Relaxed structures from a DFT study of interstitial H near the interface of pseudomorphic Si on Si0.75Ge0.25(001)

They can include metastable forms and reference structures, such as a clean host or a free molecule. Learned potentials proposed many of the starting structures, and made any amorphous part.

A periodic cell (Ge30HSi210, charge +1), relaxed in r2SCAN:
241
Lattice="12.287 0 0 0 12.287 0 0 0 32.6992" pbc="T T T"
Si 7.988 0.606 0.695
Si 11.67 1.873 0.7
Si 3.065 3.063 0.718
Si 6.742 4.328 0.698
Ge 10.439 5.529 0.722
Si 1.846 6.75 0.716
Si 5.521 8.002 0.714
Ge 9.206 9.222 0.721
Ge 0.634 10.408 0.698
Si 4.309 11.675 0.722
Ge 0.013 0.028 2.084
Si 3.693 1.229 2.077
Ge 7.377 2.467 2.079
Si 11.069 3.669 2.102
Si 2.429 4.898 2.058
Si 6.162 6.167 2.053
Si 9.84 7.379 2.116
Si 1.242 8.562 2.105
Si 4.903 9.831 2.084
Si 8.552 11.081 2.084
Si 5.52 1.814 3.446
Si 0.608 4.315 3.445
Ge 4.288 5.548 3.424
Si 7.985 6.773 3.423
Si 6.734 10.449 3.447
Si 1.881 0.616 3.453
Si 9.247 3.059 3.462
Si 11.688 7.969 3.461
Si 3.069 9.221 3.452
Ge 10.403 11.675 3.482
Si 6.145 0.003 4.814
Ge 1.222 2.457 4.842
Ge 8.612 4.923 4.828
Si 0.005 6.134 4.831
Si 3.646 7.387 4.816
Si 7.364 8.596 4.766
Si 11.075 9.8 4.803
Si 2.489 11.076 4.799
Si 9.811 1.255 4.867
Ge 4.915 3.66 4.85
Si 7.962 0.645 6.186
Si 11.643 1.841 6.232
Si 3.06 3.076 6.246
Si 6.77 4.29 6.225
Si 10.479 5.514 6.215
Si 1.84 6.743 6.189
Ge 5.531 7.955 6.168
Ge 9.221 9.164 6.166
Ge 0.626 10.461 6.186
Si 4.301 11.721 6.165
Si 1.221 8.576 7.536
Si 0 0.025 7.593
Si 3.69 1.234 7.571
Si 7.372 2.46 7.572
Si 11.062 3.682 7.59
Si 2.453 4.92 7.576
Si 6.138 6.106 7.577
Si 9.814 7.315 7.571
Ge 4.928 9.873 7.551
Ge 8.618 11.075 7.565
Si 1.851 0.631 8.93
Si 5.529 1.868 8.921
Si 9.213 3.055 8.936
Si 0.621 4.302 8.942
Si 4.303 5.492 8.929
Si 7.979 6.707 8.916
Ge 11.664 7.984 8.943
Ge 3.036 9.226 8.94
Si 6.773 10.447 8.94
Si 10.473 11.678 8.962
Ge 6.173 0.021 10.303
Si 9.823 1.218 10.296
Si 1.266 2.47 10.288
Si 4.914 3.675 10.311
Si 8.569 4.884 10.283
Si 0.028 6.128 10.314
Ge 3.695 7.333 10.336
Ge 7.383 8.579 10.305
Si 11.056 9.848 10.339
Si 2.402 11.084 10.303
Si 8.025 0.624 11.701
Ge 11.699 1.806 11.66
Si 3.076 3.075 11.676
Si 6.754 4.288 11.669
Ge 10.419 5.552 11.652
Si 1.829 6.73 11.71
Si 5.55 7.942 11.711
Si 9.223 9.238 11.695
Si 0.614 10.433 11.686
Ge 4.263 11.682 11.68
Si 7.389 2.464 13.029
Si 9.789 7.398 13.046
Si 1.254 8.598 13.03
Si 3.648 1.246 13.057
Ge 11.059 3.683 13.079
Si 2.474 4.902 13.054
Si 6.158 6.113 13.059
Ge 4.927 9.798 13.088
Si 8.609 11.065 13.059
Si 0.013 12.242 13.069
Si 1.846 0.572 14.415
Ge 5.53 1.839 14.423
Si 9.179 3.083 14.424
Si 0.656 4.283 14.411
Si 4.314 5.515 14.414
Si 7.982 6.759 14.424
Ge 11.664 8.011 14.4
Si 3.051 9.185 14.448
Si 6.794 10.449 14.447
Si 10.45 11.657 14.411
Ge 9.809 1.221 15.796
Ge 1.244 2.432 15.805
Si 4.921 3.707 15.807
Si 8.582 4.912 15.777
Ge 0.023 6.117 15.799
Si 3.714 7.351 15.775
Si 7.381 8.598 15.793
Si 11.05 9.853 15.801
Si 2.458 11.039 15.79
Si 6.142 12.258 15.811
Si 10.424 5.472 17.137
Si 1.907 6.726 17.15
Si 5.538 7.986 17.148
Si 0.606 10.449 17.147
Si 7.954 0.597 17.181
Si 11.666 1.831 17.186
Si 3.11 3.068 17.174
Si 6.76 4.307 17.158
Si 9.22 9.219 17.15
Si 4.293 11.657 17.152
Si 3.702 1.218 18.514
Si 7.363 2.458 18.517
Si 11.05 3.669 18.529
Si 2.481 4.898 18.529
Si 6.146 6.148 18.513
Si 9.785 7.325 18.456
Si 1.3 8.596 18.456
Si 4.912 9.822 18.51
Si 8.581 11.043 18.526
Si 0.013 12.281 18.528
Si 11.783 7.67 19.636
Si 1.857 0.611 19.87
Si 5.53 1.843 19.878
Si 9.197 3.089 19.874
Si 0.632 4.254 19.861
Si 4.314 5.525 19.88
Si 7.981 6.761 19.882
Si 3.083 9.208 19.884
Si 6.742 10.446 19.879
Si 10.411 11.751 19.855
H 11.364 8.913 20.539
Si 6.141 0.005 21.232
Si 9.809 1.273 21.249
Si 1.24 2.436 21.236
Si 4.918 3.684 21.233
Si 8.589 4.921 21.232
Si 3.697 7.366 21.23
Si 7.36 8.609 21.225
Si 2.468 11.063 21.222
Si 0.03 6.063 21.253
Si 10.953 10.141 21.465
Si 7.974 0.624 22.593
Si 11.672 1.858 22.588
Si 3.074 3.077 22.586
Si 6.753 4.303 22.59
Si 10.431 5.531 22.582
Si 1.857 6.765 22.585
Si 5.529 7.988 22.591
Si 9.149 9.224 22.647
Si 0.662 10.49 22.643
Si 4.301 11.678 22.588
Si 3.686 1.236 23.94
Si 7.368 2.466 23.946
Si 11.057 3.698 23.945
Si 2.457 4.918 23.941
Si 6.142 6.146 23.941
Si 9.837 7.372 23.95
Si 1.223 8.597 23.949
Si 4.912 9.835 23.938
Si -0.001 0.042 23.976
Si 8.576 11.091 23.979
Si 1.853 0.637 25.311
Si 5.525 1.849 25.294
Si 9.213 3.076 25.294
Si 0.614 4.312 25.295
Si 4.299 5.535 25.292
Si 7.984 6.759 25.293
Si 11.67 7.993 25.304
Si 3.071 9.222 25.291
Si 6.736 10.452 25.313
Si 10.441 11.684 25.311
Si 4.912 3.692 26.644
Si 8.598 4.916 26.647
Si 3.684 7.377 26.641
Si 7.373 8.603 26.646
Si 2.456 11.066 26.645
Si 6.132 0.012 26.656
Si 9.827 1.242 26.658
Si 1.229 2.477 26.657
Si 12.286 6.149 26.652
Si 11.057 9.837 26.653
Si 7.979 0.621 28.001
Si 11.674 1.855 28.005
Si 3.075 3.084 28.003
Si 6.753 4.303 27.997
Si 10.44 5.53 27.998
Si 1.845 6.767 27.997
Si 5.528 7.987 27.991
Si 9.212 9.221 28
Si 0.617 10.451 27.998
Si 4.293 11.68 28.004
Si 0.004 0.008 29.348
Si 2.459 4.927 29.35
Si 6.134 6.145 29.345
Si 9.823 7.373 29.345
Si 1.232 8.609 29.348
Si 4.917 9.83 29.34
Si 3.682 1.239 29.354
Si 7.364 2.461 29.353
Si 11.056 3.694 29.359
Si 8.598 11.066 29.35
Si 1.843 0.62 30.704
Si 5.523 1.848 30.71
Si 9.207 3.072 30.701
Si 0.621 4.31 30.701
Si 4.296 5.536 30.707
Si 7.975 6.762 30.691
Si 11.671 7.986 30.686
Si 3.082 9.214 30.697
Si 6.753 10.449 30.696
Si 10.447 11.684 30.694
Si 8.573 4.916 32.037
Si 0.018 6.159 32.044
Si 7.343 8.598 32.04
Si 11.055 9.829 32.019
Si 2.495 11.065 32.038
Si 6.142 0 32.056
Si 9.832 1.233 32.056
Si 1.229 2.465 32.053
Si 4.901 3.691 32.062
Si 3.684 7.377 32.065

A periodic cell (Ge30HSi210, net moment 1 μB), relaxed in r2SCAN:
241
Lattice="12.287 0 0 0 12.287 0 0 0 32.6992" pbc="T T T"
Si 7.986 0.61 0.695
Si 11.668 1.877 0.699
Si 3.064 3.067 0.717
Si 6.741 4.333 0.697
Ge 10.438 5.531 0.72
Si 1.844 6.752 0.714
Si 5.519 8.004 0.712
Ge 9.203 9.225 0.719
Ge 0.63 10.412 0.699
Si 4.306 11.678 0.721
Ge 0.01 0.031 2.084
Si 3.691 1.232 2.077
Ge 7.375 2.47 2.079
Si 11.068 3.672 2.101
Si 2.428 4.901 2.058
Si 6.161 6.171 2.052
Si 9.839 7.381 2.115
Si 1.24 8.564 2.103
Si 4.901 9.833 2.083
Si 8.55 11.084 2.084
Si 5.519 1.815 3.447
Si 0.608 4.316 3.445
Ge 4.288 5.549 3.424
Si 7.985 6.775 3.424
Si 6.733 10.45 3.447
Si 1.88 0.617 3.453
Si 9.247 3.06 3.462
Si 11.687 7.97 3.461
Si 3.068 9.222 3.451
Ge 10.402 11.677 3.483
Si 6.144 0.004 4.815
Ge 1.221 2.458 4.844
Ge 8.611 4.923 4.828
Si 0.005 6.135 4.831
Si 3.646 7.387 4.816
Si 7.364 8.596 4.767
Si 11.075 9.8 4.804
Si 2.489 11.076 4.799
Si 9.81 1.256 4.868
Ge 4.914 3.66 4.851
Si 7.962 0.644 6.188
Si 11.643 1.84 6.234
Si 3.06 3.074 6.248
Si 6.77 4.288 6.226
Si 10.479 5.513 6.215
Si 1.841 6.742 6.189
Ge 5.532 7.954 6.17
Ge 9.222 9.162 6.168
Ge 0.628 10.459 6.186
Si 4.302 11.719 6.166
Si 1.222 8.573 7.537
Si 0.003 0.023 7.594
Si 3.691 1.233 7.574
Si 7.373 2.458 7.575
Si 11.062 3.681 7.592
Si 2.453 4.918 7.578
Si 6.138 6.104 7.578
Si 9.815 7.312 7.572
Ge 4.929 9.872 7.553
Ge 8.619 11.074 7.567
Si 1.853 0.628 8.934
Si 5.53 1.865 8.924
Si 9.213 3.052 8.94
Si 0.622 4.298 8.945
Si 4.304 5.489 8.932
Si 7.98 6.702 8.916
Ge 11.666 7.98 8.944
Ge 3.038 9.221 8.942
Si 6.776 10.444 8.943
Si 10.477 11.674 8.963
Ge 6.178 0.018 10.307
Si 9.829 1.214 10.296
Si 1.267 2.467 10.293
Si 4.915 3.672 10.315
Si 8.568 4.882 10.287
Si 0.029 6.124 10.318
Ge 3.696 7.329 10.341
Ge 7.383 8.572 10.305
Si 11.057 9.842 10.34
Si 2.405 11.078 10.305
Si 8.034 0.62 11.703
Ge 11.701 1.802 11.667
Si 3.078 3.073 11.682
Si 6.754 4.286 11.675
Ge 10.42 5.548 11.658
Si 1.83 6.726 11.715
Si 5.553 7.937 11.716
Si 9.224 9.228 11.694
Si 0.617 10.425 11.688
Ge 4.266 11.674 11.682
Si 7.404 2.462 13.029
Si 1.253 8.592 13.037
Si 3.652 1.239 13.056
Ge 11.062 3.681 13.087
Si 2.475 4.9 13.062
Si 6.156 6.11 13.071
Si 9.791 7.393 13.052
Ge 4.928 9.791 13.095
Si 8.609 11.052 13.055
Si 0.013 12.232 13.07
Si 1.85 0.563 14.413
Ge 5.547 1.826 14.41
Si 9.183 3.088 14.439
Si 0.658 4.282 14.42
Si 4.309 5.517 14.429
Si 7.985 6.753 14.431
Ge 11.664 8.006 14.412
Si 10.449 11.634 14.404
Si 3.051 9.178 14.455
Si 6.798 10.44 14.451
Ge 9.804 1.198 15.777
Ge 1.247 2.423 15.799
Si 4.947 3.692 15.787
Si 8.599 4.923 15.804
Ge 0.023 6.114 15.816
Si 3.694 7.351 15.802
Si 7.384 8.59 15.798
Si 11.049 9.845 15.816
Si 2.456 11.032 15.796
Si 6.147 12.252 15.812
Si 3.139 3.046 17.142
Si 7.956 0.593 17.184
Si 11.66 1.802 17.161
Si 6.766 4.305 17.162
Si 10.431 5.515 17.179
Si 1.876 6.751 17.189
Si 5.536 7.981 17.151
Si 9.215 9.209 17.165
Si 0.612 10.438 17.16
Si 4.299 11.648 17.152
Si 3.705 1.207 18.514
Si 7.371 2.458 18.519
Si 11.018 3.631 18.476
Si 2.531 4.881 18.472
Si 6.144 6.145 18.518
Si 9.826 7.368 18.525
Si 1.239 8.599 18.523
Si 4.917 9.816 18.514
Si 8.592 11.048 18.529
Si 0 12.27 18.527
Si 0.731 3.957 19.627
Si 1.865 0.561 19.865
Si 5.536 1.834 19.875
Si 9.205 3.08 19.887
Si 4.311 5.518 19.887
Si 7.978 6.772 19.877
Si 11.644 8.078 19.864
Si 3.082 9.199 19.875
Si 6.75 10.44 19.879
Si 10.428 11.701 19.876
H 0.317 5.226 20.559
Si 9.817 1.246 21.234
Si 1.259 2.367 21.236
Si 4.922 3.677 21.231
Si 8.592 4.932 21.225
Si 3.686 7.365 21.227
Si 7.363 8.609 21.238
Si 11.038 9.882 21.24
Si 2.472 11.029 21.233
Si 6.145 12.285 21.231
Si 12.169 6.493 21.482
Si 7.981 0.621 22.587
Si 11.665 1.854 22.579
Si 3.073 3.081 22.578
Si 6.757 4.309 22.586
Si 10.379 5.562 22.645
Si 1.873 6.82 22.648
Si 5.52 7.993 22.588
Si 9.204 9.23 22.591
Si 0.613 10.46 22.585
Si 4.301 11.679 22.584
Si 12.285 0.016 23.937
Si 3.683 1.238 23.934
Si 7.37 2.466 23.936
Si 11.06 3.698 23.936
Si 2.445 4.92 23.936
Si 6.134 6.153 23.94
Si 4.912 9.841 23.941
Si 8.594 11.071 23.944
Si 9.794 7.405 23.977
Si 1.232 8.649 23.977
Si 1.839 0.634 25.289
Si 5.524 1.856 25.287
Si 9.212 3.082 25.287
Si 0.607 4.317 25.294
Si 4.29 5.541 25.286
Si 7.956 6.779 25.316
Si 11.664 8.005 25.301
Si 3.077 9.253 25.315
Si 6.75 10.457 25.294
Si 10.441 11.685 25.291
Si 6.135 0.015 26.642
Si 9.826 1.242 26.644
Si 1.224 2.474 26.643
Si 4.907 3.698 26.638
Si 8.592 4.923 26.642
Si 12.279 6.159 26.647
Si 3.678 7.387 26.64
Si 7.354 8.621 26.659
Si 11.053 9.847 26.65
Si 2.458 11.091 26.657
Si 7.979 0.627 27.992
Si 11.67 1.858 27.996
Si 3.069 3.087 27.994
Si 6.748 4.308 27.993
Si 10.434 5.537 27.993
Si 1.839 6.774 27.993
Si 5.514 7.998 27.999
Si 9.207 9.23 27.998
Si 0.612 10.461 27.996
Si 4.297 11.696 28.006
Si 0 0.015 29.346
Si 7.361 2.465 29.348
Si 2.455 4.931 29.343
Si 6.131 6.151 29.343
Si 9.819 7.38 29.341
Si 1.227 8.617 29.345
Si 4.907 9.841 29.344
Si 8.594 11.074 29.348
Si 3.683 1.25 29.355
Si 11.053 3.698 29.352
Si 1.841 0.626 30.701
Si 5.523 1.856 30.711
Si 9.205 3.077 30.697
Si 0.618 4.314 30.696
Si 4.292 5.54 30.704
Si 7.972 6.767 30.689
Si 11.667 7.991 30.683
Si 3.074 9.222 30.699
Si 6.748 10.455 30.695
Si 10.443 11.69 30.692
Si 8.571 4.92 32.034
Si 0.016 6.162 32.04
Si 7.34 8.602 32.037
Si 11.051 9.834 32.017
Si 2.489 11.072 32.039
Si 6.139 0.006 32.056
Si 9.829 1.238 32.056
Si 1.227 2.47 32.051
Si 4.9 3.698 32.062
Si 3.68 7.381 32.062

A periodic cell (Ge30HSi210, net moment 1 μB), relaxed in r2SCAN:
241
Lattice="12.287 0 0 0 12.287 0 0 0 32.6992" pbc="T T T"
Si 7.987 0.603 0.692
Si 11.67 1.87 0.697
Si 3.065 3.061 0.714
Si 6.741 4.326 0.693
Ge 10.438 5.526 0.718
Si 1.845 6.747 0.712
Si 5.519 7.999 0.711
Ge 9.205 9.219 0.717
Ge 0.633 10.405 0.695
Si 4.308 11.672 0.718
Si 6.162 6.165 2.05
Ge 0.013 0.026 2.082
Si 3.693 1.227 2.075
Ge 7.378 2.465 2.077
Si 11.07 3.667 2.099
Si 2.429 4.896 2.056
Si 9.841 7.377 2.114
Si 1.242 8.56 2.102
Si 4.903 9.829 2.082
Si 8.552 11.079 2.082
Si 5.521 1.814 3.446
Si 0.608 4.315 3.444
Ge 4.288 5.548 3.424
Si 7.985 6.773 3.422
Si 6.734 10.449 3.447
Si 1.881 0.616 3.452
Si 9.248 3.058 3.461
Si 11.688 7.969 3.461
Si 3.069 9.221 3.451
Ge 10.404 11.675 3.481
Si 6.146 0.004 4.815
Ge 1.223 2.458 4.843
Ge 8.613 4.923 4.828
Si 0.006 6.135 4.831
Si 3.647 7.388 4.817
Si 7.365 8.596 4.767
Si 11.076 9.801 4.804
Si 2.49 11.076 4.801
Si 9.812 1.256 4.868
Ge 4.916 3.66 4.851
Si 7.963 0.647 6.188
Si 11.644 1.843 6.235
Si 3.061 3.078 6.248
Si 6.771 4.293 6.227
Si 10.48 5.516 6.216
Si 1.841 6.746 6.191
Ge 5.532 7.958 6.171
Ge 9.222 9.166 6.169
Ge 0.627 10.463 6.189
Si 4.303 11.723 6.168
Si 1.223 8.579 7.54
Si 0.002 0.029 7.598
Si 3.692 1.238 7.576
Si 7.373 2.463 7.576
Si 11.062 3.685 7.593
Si 2.455 4.923 7.579
Si 6.14 6.11 7.58
Si 9.816 7.317 7.574
Ge 4.93 9.877 7.557
Ge 8.62 11.079 7.57
Si 1.853 0.636 8.937
Si 5.53 1.873 8.926
Si 9.214 3.06 8.942
Si 0.622 4.306 8.947
Si 4.305 5.497 8.934
Si 7.981 6.712 8.92
Ge 11.666 7.989 8.948
Ge 3.038 9.229 8.946
Si 6.776 10.453 8.947
Si 10.474 11.684 8.968
Ge 6.177 0.029 10.313
Si 9.825 1.224 10.303
Si 1.267 2.477 10.295
Si 4.917 3.682 10.317
Si 8.571 4.891 10.289
Si 0.03 6.133 10.32
Ge 3.698 7.337 10.344
Ge 7.387 8.584 10.311
Si 11.058 9.853 10.346
Si 2.405 11.088 10.311
Si 8.027 0.637 11.714
Ge 11.7 1.814 11.67
Si 3.077 3.086 11.683
Si 6.757 4.297 11.678
Ge 10.421 5.56 11.661
Si 1.83 6.736 11.718
Si 5.555 7.948 11.72
Si 9.226 9.245 11.703
Si 0.617 10.439 11.695
Ge 4.266 11.687 11.69
Si 7.396 2.481 13.045
Si 1.255 8.604 13.041
Si 3.651 1.257 13.06
Ge 11.061 3.692 13.091
Si 2.475 4.911 13.066
Si 6.161 6.12 13.073
Si 9.794 7.406 13.056
Ge 4.933 9.803 13.1
Si 8.611 11.073 13.066
Si 0.014 12.249 13.078
Si 1.851 0.585 14.419
Ge 5.532 1.851 14.43
Si 9.184 3.106 14.448
Si 0.655 4.295 14.426
Si 4.313 5.527 14.429
Si 7.988 6.766 14.436
Ge 11.666 8.02 14.415
Si 10.45 11.665 14.419
Si 3.054 9.192 14.456
Si 6.802 10.454 14.461
Ge 9.811 1.232 15.804
Ge 1.244 2.441 15.813
Si 4.922 3.716 15.819
Si 8.6 4.941 15.813
Ge 0.021 6.126 15.819
Si 3.707 7.362 15.797
Si 7.393 8.601 15.807
Si 11.049 9.865 15.814
Si 2.464 11.051 15.79
Si 6.144 12.269 15.816
Si 0.614 10.467 17.142
Si 7.953 0.605 17.186
Si 11.666 1.843 17.196
Si 3.108 3.081 17.186
Si 6.764 4.317 17.168
Si 10.435 5.526 17.195
Si 1.891 6.753 17.173
Si 5.544 7.994 17.155
Si 9.23 9.218 17.178
Si 4.298 11.664 17.157
Si 0.002 -0.001 18.532
Si 3.696 1.223 18.52
Si 7.365 2.464 18.523
Si 11.049 3.681 18.536
Si 2.471 4.913 18.538
Si 6.152 6.156 18.521
Si 9.848 7.381 18.541
Si 1.269 8.621 18.463
Si 4.926 9.832 18.516
Si 8.593 11.058 18.527
Si 1.851 0.61 19.875
Si 5.529 1.842 19.88
Si 9.204 3.075 19.884
Si 0.617 4.277 19.873
Si 4.313 5.532 19.884
Si 7.996 6.77 19.883
Si 3.08 9.218 19.857
Si 6.758 10.444 19.879
Si 10.428 11.691 19.871
Si 11.803 8.029 19.963
H 0.766 8.453 20.918
Si 9.819 1.236 21.236
Si 1.23 2.444 21.232
Si 4.911 3.683 21.233
Si 8.586 4.916 21.232
Si 3.668 7.37 21.224
Si 7.354 8.601 21.235
Si 2.447 11.049 21.223
Si 6.139 12.285 21.231
Si 12.281 6.081 21.251
Si 11.012 9.876 21.251
Si 7.979 0.611 22.586
Si 11.668 1.843 22.584
Si 3.068 3.07 22.584
Si 6.75 4.298 22.586
Si 10.424 5.516 22.59
Si 1.832 6.738 22.585
Si 5.51 7.982 22.581
Si 9.188 9.216 22.593
Si 0.594 10.456 22.583
Si 4.29 11.669 22.577
Si 12.285 0.008 23.944
Si 3.681 1.226 23.932
Si 7.368 2.455 23.937
Si 11.054 3.68 23.941
Si 2.461 4.909 23.943
Si 6.135 6.143 23.934
Si 9.825 7.371 23.934
Si 1.213 8.598 23.921
Si 4.906 9.829 23.932
Si 8.592 11.062 23.946
Si 1.84 0.622 25.291
Si 5.524 1.84 25.285
Si 9.21 3.065 25.291
Si 0.612 4.3 25.289
Si 4.3 5.524 25.291
Si 7.982 6.755 25.284
Si 11.668 7.986 25.286
Si 3.059 9.214 25.276
Si 6.747 10.442 25.29
Si 10.44 11.675 25.291
Si 9.824 1.226 26.647
Si 1.226 2.461 26.645
Si 4.913 3.681 26.64
Si 8.594 4.91 26.638
Si 12.281 6.143 26.639
Si 3.679 7.373 26.631
Si 7.369 8.598 26.636
Si 11.054 9.829 26.639
Si 2.451 11.058 26.633
Si 6.135 12.286 26.64
Si 7.977 0.612 27.992
Si 11.671 1.845 27.995
Si 3.071 3.074 27.993
Si 6.753 4.294 27.992
Si 10.437 5.524 27.988
Si 1.84 6.76 27.986
Si 5.524 7.983 27.981
Si 9.21 9.215 27.989
Si 0.612 10.444 27.987
Si 4.292 11.672 27.99
Si 0.002 0 29.34
Si 3.682 1.23 29.345
Si 7.364 2.453 29.347
Si 11.055 3.687 29.349
Si 2.457 4.92 29.34
Si 6.132 6.14 29.337
Si 9.821 7.368 29.336
Si 1.229 8.603 29.339
Si 4.914 9.825 29.333
Si 8.596 11.059 29.343
Si 1.842 0.614 30.697
Si 5.522 1.842 30.704
Si 9.207 3.067 30.695
Si 0.619 4.304 30.693
Si 4.294 5.531 30.7
Si 7.973 6.758 30.684
Si 11.668 7.981 30.679
Si 3.079 9.21 30.69
Si 6.75 10.444 30.69
Si 10.445 11.678 30.688
Si 1.229 2.46 32.047
Si 8.572 4.911 32.031
Si 0.017 6.154 32.038
Si 7.341 8.593 32.035
Si 11.054 9.825 32.014
Si 2.494 11.061 32.033
Si 9.832 1.228 32.052
Si 4.9 3.687 32.056
Si 3.682 7.372 32.059
Si 6.141 12.283 32.051
